Relaxed structures from a DFT study of one H2 molecule in amorphous LaAlO3

They can include metastable forms, forms that only their symmetry keeps from distorting, and reference structures, such as a clean host or a free molecule. Many lattices were held, and may come from another functional. Learned potentials proposed many of the starting structures, and made any amorphous part.

A cell of the film with one added H2 (21 Al, 2 H, 21 La and 63 O atoms), relaxed in r2SCAN+rVV10:
107
Lattice="12.098 -0.072 0.1081 -0.0784 11.0213 -0.0475 0.1038 -0.0461 11.2442" pbc="T T T"
O 0.115 4.038 0.037
O 2.64 10.627 0.062
O 8.662 4.777 0.191
La 1.319 6.081 0.186
La 2.716 2.002 0.452
O 3.409 4.584 0.509
O 6.438 9 0.468
La 9.473 7.275 0.838
Al 4.64 5.776 1.068
O 8.632 0.025 1.176
O 6.44 2.173 1.237
La 0.309 10.053 1.306
La 4.201 9.503 1.51
Al 7.389 9.77 1.683
O 3.615 6.908 1.941
La 11.61 3.148 2.072
O 1.122 1.66 2.183
La 7.718 3.843 2.171
O 5.964 5.392 2.173
O 4.01 1.13 2.388
O 11.343 7.994 2.464
O 6.141 10.651 2.528
Al 5.733 1.329 2.578
O 0.605 5.386 2.568
O 8.129 8.492 2.628
Al 9.36 0.586 2.749
H 4.742 3.902 2.846
O 10.777 10.76 2.848
O 9.477 2.323 2.921
O 2.176 9.762 2.864
H 4.241 3.34 2.972
O 9.987 5.624 3.003
Al 11.558 6.486 3.304
La 2.669 5.354 3.776
La 6.46 6.969 3.878
O 4.632 8.789 3.92
O 6.436 1.984 4.061
Al 2.898 8.754 4.102
O 8.5 0.033 4.197
La 2.281 0.957 4.208
O 7.762 4.534 4.432
O 1.837 7.405 4.389
La 9.858 9.091 4.385
Al 9.232 5.451 4.614
O 2.642 3.254 4.777
O 4.662 5.639 5.039
O 11.529 6.984 5.058
La 5.895 10.511 5.096
O 8.742 7.045 5.157
La 8.718 2.204 5.388
Al 0.758 8.326 5.545
La 5.005 3.219 5.596
O 10.336 4.512 5.634
O 2.32 9.491 5.619
O 4.281 0.969 5.67
O 11.699 9.574 5.8
O 0.675 1.25 5.994
O 6.275 7.603 6.065
Al 11.408 5.729 6.341
O 1.033 5.311 6.36
Al 5.07 6.462 6.561
O 9.902 0.52 6.704
Al 11.631 0.048 6.803
O 7.136 2.677 7.014
O 4.595 9.665 6.996
La 1.334 3.109 7.13
Al 3.024 8.828 7.136
O 3.537 7.041 7.215
O 1.172 7.854 7.22
O 7.3 10.307 7.159
O 3.63 3.13 7.544
O 5.788 5.145 7.497
Al 1.926 6.305 7.538
La 8.218 7.263 7.598
O 10.867 6.291 7.888
Al 8.908 10.614 7.879
Al 7.089 4.071 8.019
O 9.607 9.009 7.961
Al 5.939 9.654 8.105
La 3.654 0.783 8.281
O 11.78 10.846 8.499
O 11.504 2.69 8.622
O 8.396 5.073 8.586
O 2.52 9.633 8.603
O 6.255 8.099 8.735
O 1.987 5.454 9.042
La 11.618 8.389 9.101
O 5.486 10.861 9.262
La 4.22 4.391 9.414
O 1.729 1.707 9.458
O 8.843 0.266 9.573
Al 12.089 1.287 9.552
La 10.642 4.572 9.635
O 6.653 3.777 9.718
O 4.477 2.164 10.067
Al 2.768 9.152 10.237
La 6.746 1.459 10.294
Al 7.504 5.33 10.314
O 7.946 7.063 10.337
Al 6.086 7.793 10.448
O 4.236 8.262 10.627
O 11.292 6.51 10.723
O 5.741 6.011 10.821
O 1.311 8.347 10.807
Al 9.781 10.874 10.914
O 11.262 0.938 11.112
O 10.461 9.273 11.095

A cell of the film with one added H2 (21 Al, 2 H, 21 La and 63 O atoms), relaxed in r2SCAN+rVV10:
107
Lattice="12.098 -0.072 0.1081 -0.0784 11.0213 -0.0475 0.1038 -0.0461 11.2442" pbc="T T T"
O 0.052 4.037 0.059
La 1.314 6.03 0.128
O 2.563 10.6 0.091
O 8.612 4.815 0.249
La 2.682 2.077 0.528
O 3.373 4.591 0.51
O 6.424 9.032 0.468
H 0.034 1.242 0.696
La 9.418 7.252 0.837
Al 4.603 5.75 1.109
O 8.633 0.001 1.174
O 6.442 2.12 1.228
H 0.519 1.269 1.329
La 0.283 9.811 1.313
La 4.178 9.507 1.511
Al 7.369 9.776 1.714
O 3.624 6.946 1.933
La 11.572 3.407 2.215
La 7.632 3.814 2.2
O 5.758 5.204 2.309
O 3.988 1.139 2.366
O 0.605 5.58 2.487
Al 5.707 1.323 2.582
O 1.531 2.735 2.605
O 11.197 8.046 2.551
O 8.076 8.462 2.636
O 6.111 10.646 2.556
Al 9.414 0.617 2.706
O 10.876 10.863 2.796
O 9.458 2.353 2.928
O 2.134 9.773 2.873
O 10.03 5.587 3.034
Al 11.544 6.551 3.354
La 2.643 5.197 3.692
La 6.367 6.928 3.874
O 4.593 8.777 3.912
O 6.42 2.023 4.035
O 8.527 0.04 4.132
Al 2.854 8.713 4.084
La 2.317 1.091 4.219
O 7.729 4.557 4.438
O 1.803 7.345 4.355
La 9.802 9.118 4.416
Al 9.207 5.46 4.618
O 2.78 3.302 5.009
O 4.603 5.633 5.055
O 11.493 6.975 5.103
La 5.84 10.477 5.097
O 8.717 7.055 5.152
La 8.728 2.199 5.371
Al 0.749 8.293 5.536
O 4.268 0.958 5.638
La 5.047 3.237 5.643
O 10.292 4.498 5.639
O 2.302 9.429 5.618
O 11.703 9.566 5.75
O 0.684 1.273 5.984
O 6.231 7.592 6.051
O 0.998 5.281 6.352
Al 11.377 5.694 6.362
Al 5.033 6.451 6.567
Al 11.638 0.042 6.744
O 9.887 0.476 6.655
O 7.181 2.673 7.041
O 4.561 9.661 7.01
Al 2.998 8.813 7.145
O 7.271 10.269 7.125
La 1.397 3.122 7.165
O 3.515 7.03 7.25
O 1.138 7.823 7.223
O 5.805 5.151 7.501
Al 1.906 6.279 7.516
O 3.71 3.077 7.633
La 8.171 7.24 7.583
Al 8.883 10.574 7.831
O 10.844 6.254 7.912
O 9.587 8.971 7.897
Al 7.098 4.067 8.041
Al 5.915 9.644 8.104
La 3.612 0.77 8.348
O 11.764 10.822 8.435
O 11.484 2.707 8.542
O 8.387 5.075 8.627
O 2.482 9.616 8.61
O 6.224 8.088 8.739
O 1.977 5.376 8.994
La 11.577 8.358 9.07
O 5.464 10.86 9.256
La 4.236 4.383 9.439
O 8.759 0.177 9.532
Al 12.036 1.282 9.452
O 1.672 1.703 9.473
O 6.638 3.778 9.737
La 10.62 4.533 9.659
O 4.439 2.158 10.165
Al 2.74 9.141 10.243
La 6.727 1.443 10.293
Al 7.485 5.34 10.336
O 7.919 7.079 10.335
Al 6.067 7.804 10.465
O 4.222 8.272 10.621
O 11.251 6.5 10.738
O 1.293 8.284 10.776
O 11.091 0.985 10.933
O 5.751 6.015 10.904
Al 9.71 10.825 10.869
O 10.446 9.251 11.082

A cell of the film with one added H2 (21 Al, 2 H, 21 La and 63 O atoms), relaxed in r2SCAN+rVV10:
107
Lattice="12.098 -0.072 0.1081 -0.0784 11.0213 -0.0475 0.1038 -0.0461 11.2442" pbc="T T T"
O 2.603 10.631 0.072
O 0.011 4.098 0.195
O 8.635 4.824 0.301
La 1.244 6.164 0.275
La 2.633 2.027 0.45
O 3.357 4.587 0.539
O 6.47 8.999 0.49
La 9.525 7.272 0.87
H 11.062 1.188 1.1
Al 4.605 5.747 1.108
O 8.675 -0.019 1.195
O 6.467 2.131 1.2
La 0.318 9.94 1.34
La 4.211 9.502 1.479
Al 7.397 9.758 1.738
H 11.153 1.067 1.869
O 3.589 6.972 1.863
O 11.723 7.743 2.102
La 7.638 3.799 2.205
O 3.995 1.185 2.339
O 1.137 1.775 2.268
La 11.612 3.332 2.337
O 5.714 5.213 2.369
Al 5.709 1.346 2.546
O 6.119 10.667 2.524
O 0.721 5.352 2.724
O 8.095 8.469 2.712
Al 9.42 0.51 2.79
O 2.195 9.779 2.855
O 9.474 2.276 3.022
O 10.095 5.701 3.018
O 10.662 10.401 3.008
Al 11.697 6.528 3.331
La 2.845 5.379 3.714
La 6.486 6.924 3.932
O 4.644 8.752 3.897
O 6.402 2.071 3.999
Al 2.911 8.752 4.081
O 8.416 0.072 4.211
La 2.331 1 4.163
O 7.832 4.537 4.423
O 1.849 7.401 4.354
Al 9.305 5.458 4.597
O 2.762 3.302 4.739
La 9.658 9.178 4.757
O 4.696 5.675 5.141
O 11.535 7.049 5.054
La 5.859 10.512 5.069
O 8.751 6.989 5.228
La 8.702 2.219 5.38
Al 0.786 8.345 5.519
La 5.036 3.255 5.612
O 10.431 4.508 5.572
O 2.345 9.491 5.597
O 4.298 1.001 5.687
O 11.747 9.604 5.731
O 0.653 1.324 5.88
O 6.308 7.635 6.085
Al 11.438 5.753 6.329
O 1.06 5.356 6.369
O 9.901 0.454 6.614
Al 5.1 6.518 6.643
Al 11.666 0.079 6.697
La 1.372 3.154 7.047
O 4.6 9.658 6.97
O 7.128 2.693 7.055
Al 3.022 8.848 7.133
O 7.291 10.301 7.08
O 1.188 7.882 7.208
O 3.551 7.069 7.282
O 3.654 3.192 7.553
O 5.857 5.222 7.583
Al 1.935 6.332 7.572
La 8.221 7.177 7.663
O 9.613 8.977 7.779
Al 8.891 10.575 7.81
O 10.857 6.286 7.87
Al 7.094 4.07 8.085
Al 5.947 9.651 8.069
La 3.655 0.818 8.26
O 11.823 10.836 8.364
O 11.529 2.728 8.487
O 2.532 9.686 8.583
O 8.448 5.001 8.665
O 6.272 8.113 8.744
O 1.963 5.482 9.08
La 11.612 8.385 9.059
O 5.478 10.874 9.208
Al 12.079 1.289 9.381
O 1.704 1.734 9.407
O 8.735 0.14 9.51
La 4.192 4.421 9.452
La 10.684 4.532 9.675
O 6.63 3.8 9.779
O 4.445 2.177 10.078
Al 2.772 9.184 10.21
La 6.714 1.458 10.262
O 7.96 7.062 10.324
Al 7.517 5.33 10.376
Al 6.104 7.806 10.465
O 4.258 8.314 10.593
O 11.263 6.526 10.652
O 1.306 8.368 10.738
O 11.094 0.957 10.795
Al 9.699 10.813 10.837
O 5.771 6.029 10.931
O 10.459 9.258 11.061
